First-principles data

When silver tetrachloroaurate (#15) is calculated with TASK, the computed band gap E_g is 0.83 eV.
We ran mBEEF on Hf2Nb2Al3 (#191) (on the lattice of Hf2Zr2Al3) and found that its computed band gap E_g is 0.00 eV.
We ran SCAN0 on Sr2AlAsO6 (Fm-3m) and found that its computed band gap E_g is 4.77 eV.
We ran r²SCAN on Zr2VGaN (Cmc21) and found that its computed band gap E_g is 0.00 eV.
When SnSb2S2Te2 (#160) is calculated with PBE0-1/3 (remark: doubtful: the k-points may have missed a band edge, or a crossing of bands), the computed band gap E_g is 0.45 eV.
We ran HISS on K2CoF2Br2 (#12) and found that its computed band gap E_g is 5.70 eV.
When Be4Te3Se (Amm2) is calculated with GGA-PBEsol, the computed band gap E_g is 1.73 eV.
When Cd7Se3Te4 (#160) is calculated with vdW-DF-cx, the computed band gap E_g is 0.21 eV.
When Cs2SnCl4Br2 (#139) is calculated with SCAN0, the computed band gap E_g is 4.43 eV.
When In2GaAlP3Sb (Cm) is calculated with LC-ωPBE, the computed band gap E_g is 5.21 eV.
We ran revTPSS on SnTi2S6 (#12) (on the lattice of SnTi2Se6) and found that its computed band gap E_g is 0.70 eV.
When HgIn2Te3Se (#8) is calculated with HSE12, the computed band gap E_g is 1.44 eV.